{"compound": "a-InGaZnO4", "system": "Ga atom (bonded to 5 O; 3.29 Å from the defect) at interstitial H (charge +1; as a hydroxyl; nearest metals Zn at 2.2 Å, Zn at 2.4 Å, Zn at 2.7 Å, In at 2.7 Å and In at 2.9 Å)", "method": "HSE06 on r2SCAN geometries", "remark": "such values missed their lab check; a learned potential made the glass", "quadrupole coupling C_Q of ⁷¹Ga [MHz]": 14.2}